Calculated properties

We ran DFT (r2SCAN) on Zn₃AgSc₄ (P4/mmm) and found that its computed band gap is 0.0 eV.
When NpSc₂K₃S₆ (C2/m) is calculated with DFT (r2SCAN), the mean electron mass is 0.83 electron masses.
When La3BiS6 (R-3) is calculated with r2SCAN+rVV10, the hole mass (in the ab plane) is 1.9 m_e and the hole mass (along c) is 1.0 m_e.
When La8Ag2Ga (C2/m) is calculated with DFT (r2SCAN), the colour CIELAB (L*) is 85, the colour CIELAB (a*) is -1, the colour CIELAB (b*) is 3 and the colour CIELAB (C*) is 3.
When MgLa₂O₄ (I4/mmm) is calculated with DFT (r2SCAN), the mean electron mass is 0.58 electron masses.
When GaMnSe₃ (C2/m) is calculated with r2SCAN+rVV10, the electron mass (along b) is 2.9 m_e, the electron mass (at 18° from [10−1]) is 4.1 m_e and the electron mass (at 3° from [101]) is 11 m_e.
We ran r2SCAN shifted to the HSE06 gap on IrK₂Cs₂O₄ (C2/m) and found that its refractive index at 589 nm (at 32° from c) is 1.82, its refractive index at 589 nm (at 52° from a) is 2.07 and its refractive index at 589 nm (along b) is 2.09.
We ran DFT (r2SCAN) on LiSi₂B (P4₂/nmc) and found that its nearest neighbours (Si–B) is 2.05 Å and its nearest neighbours (Li–B) is 2.33 Å.